First-principles data

* Si/Ti-terminated TiSi(210) with one Ti atom 0.4 Å below the surface replaced by Ru, a > c > b: rev-vdW-DF2 (remark: this method missed its lab check on pure metals) substitution energy of Ru for Ti relative to bulk Ru and bulk Ti 0.34 eV, E_segr from a like site at 5.1 Å depth to this site (negative if exothermic) -1.03 eV
* TiN(100) surface with one N atom 4.3 Å below it replaced by Ga: r²SCAN+rVV10 on rescaled rev-vdW-DF2 geometries (remark: the same calculation in rev-vdW-DF2 missed its lab check on pure metals) N→Ga substitution energy, Ga from gaseous GaH3 minus 3/2 H2, N to gaseous NH3 minus 3/2 H2 5.36 eV
* substitutional Zn replacing one Si atom at a depth of 0.3 Å beneath the Si-terminated C49-TiSi2(021) surface, axes a < c < b: BEEF-vdW on rescaled rev-vdW-DF2 geometries (remark: the same calculation in rev-vdW-DF2 missed its lab check on pure metals; the real surface would probably be partly covered by its own adatoms) substitution energy of Zn for Si relative to bulk Zn and bulk Si 0.33 eV, E_segr from a like site at 5.1 Å depth to this site (negative if exothermic) -0.25 eV
* H_Co in CoSi2(110) (Co/Si-terminated, site depth 1.9 Å), H displaced to one side of the vacant site, energy includes forming the vacancy: BEEF-vdW on rescaled rev-vdW-DF2 geometries (remark: the same calculation in rev-vdW-DF2 missed its lab check on pure metals) substitution energy of H for Co, H from gaseous ½ H2, Co returned to ferromagnetic solid Co 2.45 eV, E_segr from a like site at 3.8 Å depth to this site (negative if exothermic) -0.06 eV
* single rhodium atom substituted into the tungsten lattice 2.2 Å beneath the (110) face: rev-vdW-DF2 (remark: this method missed its lab check on pure metals) substitution energy of Rh for W relative to bulk Rh and bulk W 0.76 eV, E_segr from a like site at 4.4 Å depth to this site (negative if exothermic) -0.06 eV
* Sc_Al in Al3Ti(110) (Al termination, depth 4.0 Å): rev-vdW-DF2 (remark: this method missed its lab check on pure metals) substitution energy of Sc for Al relative to bulk Sc and bulk Al 0.51 eV
* single scandium atom substituted into the rhodium lattice 1.2 Å beneath the (110) face: BEEF-vdW on rescaled rev-vdW-DF2 geometries (remark: the same calculation in rev-vdW-DF2 missed its lab check on pure metals) substitution energy of Sc for Rh relative to bulk Sc and bulk Rh -2.51 eV
* Al/Rh-terminated RhAl(110) with one Rh atom 4.3 Å below the surface replaced by H, H displaced to one side of the vacant site, energy includes forming the vacancy: rev-vdW-DF2 (remark: this method missed its lab check on pure metals) substitution energy of H for Rh, H from gaseous ½ H2, Rh returned to solid Rh 2.70 eV
* H-doped stepped Ir(211) (one dopant atom on the Ir site 4.6 Å below the surface), H displaced to one side of the vacant site, energy includes forming the vacancy: BEEF-vdW on rescaled rev-vdW-DF2 geometries (remark: the same calculation in rev-vdW-DF2 missed its lab check on pure metals) substitution energy of H for Ir, H from gaseous ½ H2, Ir returned to solid Ir 2.12 eV
* one substitutional palladium atom on the molybdenum sublattice 0.1 Å beneath the Mo/Si-terminated (110) facet of tetragonal-phase MoSi2: RPBE on rescaled rev-vdW-DF2 geometries (remark: the same calculation in rev-vdW-DF2 missed its lab check on pure metals) substitution energy of Pd for Mo relative to bulk Pd and bulk Mo -0.80 eV, E_segr from a like site at 4.6 Å depth to this site (negative if exothermic) -2.86 eV
* Zr atom occupying an Ta site in amorphous Ta50Si20N30, avg. over sites: RPBE on r²SCAN geometries (remark: not checked against measurements; a learned potential made the glass) E_sub with μ_Zr and μ_Ta set to the bulk elements -0.80 eV
* Y atom occupying an Ni site in amorphous Ni55W45, avg. over sites: RPBE on r²SCAN geometries (remark: not checked against measurements; a learned potential made the glass) E_sub with μ_Y and μ_Ni set to the bulk elements 1.73 eV
* single niobium atom substituted into the palladium lattice 1.9 Å beneath the (100) face: RPBE on rescaled rev-vdW-DF2 geometries (remark: the same calculation in rev-vdW-DF2 missed its lab check on pure metals) substitution energy of Nb for Pd relative to bulk Nb and bulk Pd -2.93 eV, E_segr from a like site at 3.9 Å depth to this site (negative if exothermic) -0.20 eV
* single niobium atom substituted into the titanium lattice 4.5 Å beneath the (0001) face: RPBE on rescaled rev-vdW-DF2 geometries (remark: the same calculation in rev-vdW-DF2 missed its lab check on pure metals; magnetic, but relaxed without spin) substitution energy of Nb for Ti relative to bulk Nb and bulk Ti 0.31 eV
* Ag in place of one Ni atom 2.0 Å below the ferromagnetic Ni(111) surface: RPBE on rescaled rev-vdW-DF2 geometries (remark: the same calculation in rev-vdW-DF2 missed its lab check on pure metals) ΔE for host + Ag(s) → host with Ag replacing one Ni + Ni(s, ferromagnetic) 1.19 eV, E_segr from a like site at 4.0 Å depth to this site (negative if exothermic) 0.01 eV
* W_Al in NiAl(100) (Al termination, depth 2.9 Å): rev-vdW-DF2 (remark: this method missed its lab check on pure metals; the clean slab may be magnetic) substitution energy of W for Al relative to bulk W and bulk Al 2.32 eV